At the r²SCAN level, CdTe (F-43m) with Br on 3.12% of the Te sites (4.5×10²⁰ cm⁻³) (periodic array of neutral dopants, at the undoped r2SCAN+rVV10 lattice) (remark: the same calculation in HSE06 missed its lab check) shows an optical effective mass change with SOC relative to the value without SOC (undoped host, rigid bands, equal electron count) of 0.0 %. According to PBE0-D3(BJ)/SMD//B3LYP-D4, the aqueous oxidation of the Si-Si bond of Si(OH)3-SiH(SiH3)2 (a cluster model of silicon) by peracetic acid (3 further explicit waters, etchant at 1 mol/L, multistep oxidation) (remark: this method missed its lab check) has a reactant-complex free energy at 25 °C, referenced to the free reactants of 9.3 kJ mol⁻¹, a free energy of TS1 (Si–O formation with H transfer) relative to the isolated reactants at 25 °C of 67.5 kJ mol⁻¹, a free energy of intermediate 1 (adduct) at 25 °C with respect to the separated reactants of 55.9 kJ mol⁻¹, a free energy of intermediate 2 (an adduct) with respect to the isolated reactants at 25 °C of 44.3 kJ mol⁻¹, a relative free energy of the third TS with respect to the separated reactants, Si-O forms, Si-Si breaks, O-O breaks and H transfers, 25 °C of 55.7 kJ mol⁻¹ and a free energy of the product complex with respect to the isolated reactants at 25 °C of -498.3 kJ mol⁻¹. According to r2SCAN+rVV10, the short-circuited Mo(110)/Pca2_1-ZrO<sub>2</sub>(001)/Mo(110) heterostructure (8 cation planes thick, bcc Mo strained to fit the film, abrupt single-domain model, polarization counted from cubic fluorite, with 1/2 O removed for each outermost cation at its top interface, polarized toward the top interface, at the interface that the polarization points toward) (remark: not checked against measurements; the film reconstructed here) has an interface distance d from the film's terminal cations to the electrode's first atomic layer of 2.46 angstrom, an out-of-plane buckling of the electrode's atomic layer adjacent to the film of 0.28 angstrom, a Q<sub>Bader</sub>/A of the electrode's nearer half of -2.39 e/nm², an average atoms-in-molecules (AIM) charge q(O) of the film's outermost oxygen of -1.28 e and a maximum O–cation rumpling at the film's termination (positive for O outward) of 0.96 angstrom. According to HSE06, oxygen-site carbon paired with hafnium-site lanthanum in m-hafnium dioxide (O site, CN = 4 (Hf), d<sub>avg</sub> = 2.20 Å, M = 1 μB (q = 0), 0 μB (q = -1)) (remark: such energies were too low in their lab check) has a vertical luminescence energy for conduction-band electron capture, initial defect charge 0 of 1.36 eV and a vertical electron photoionization energy of the defect in charge state -1 of 3.63 eV. At the HSE06 level, Be on Si's site next to Cl on C's site in 4H-SiC in P63mc (on the hexagonal site of C and the quasi-cubic site of Si, net spin 1 μB at charge 0 and 0 μB at charge -1) (remark: depends on the cell's size; such values missed their lab check) shows a relaxation energy in charge state 0, from the equilibrium geometry of charge state -1 of 0.54 eV, a HR factor, q = 0, starting at the q = -1 geometry of 8.7, an effective phonon energy ħΩ in charge state 0, along the 0/-1 configuration coordinate of 56 meV, a relaxation energy in charge state -1, from the equilibrium geometry of charge state 0 of 0.40 eV, a HR factor, q = -1, starting at the q = 0 geometry of 6.1 and an effective phonon energy ħΩ in charge state -1, along the 0/-1 configuration coordinate of 58 meV. At the r²SCAN level, an O atom (bonded to 3 In and 1 Ga; 3.67 Å from the defect) at two interstitial H from a split H2 (charge 0; as one H on metal and a hydroxyl; the metals nearest to either H are In at 1.9 Å, In at 2.0 Å, In at 2.5 Å, In at 2.6 Å and In at 2.7 Å) in amorphous In-Ga-Zn oxide (In:Ga:Zn = 10:1:1) (remark: such values missed their lab check; a learned potential made the glass) shows a NQCC C_Q for ¹⁷O of -2.01 MHz and an EFG asymmetry parameter η of 0.65. According to HISS, an O vacancy near the interface of SiO<sub>2</sub> on the polar faces of Al<sub>0.25</sub>Ga<sub>0.75</sub>N (3.0 Å into the amorphous SiO2 from interface 1, the metal face, (0001), of Al0.25Ga0.75N against SiO2, total charge +1, reaction: Si-H-Si → Si-Si + H on a nearby anion) (remark: one path at one site in one model; not checked against measurements) has a forward reaction barrier of 2.14 eV, an activation energy for the reverse reaction, E<sub>a</sub>,r of 1.68 eV and a reaction energy ΔE<sub>r</sub> (E<sub>FS</sub> − E<sub>IS</sub>) of 0.46 eV. At the binary-encounter-Bethe (BEB) theory on Hartree-Fock orbitals with an ωB97M-V threshold level, gaseous BCl2(iPr-amd) (name: dichloro(N,N'-diisopropylacetamidinato)borane) (remark: not checked against measurements) shows an electron-impact ionization rate constant (Maxwellian EEDF, T<sub>e</sub> = 2 eV) of 6.3e-16 m³/s, an electron-impact ionization rate constant (Maxwellian EEDF, T<sub>e</sub> = 3 eV) of 5.2e-15 m³/s, an electron-impact ionization rate constant (Maxwellian EEDF, T<sub>e</sub> = 5 eV) of 3.6e-14 m³/s and an electron-impact ionization rate constant (Maxwellian EEDF, T<sub>e</sub> = 10 eV) of 2e-13 m³/s.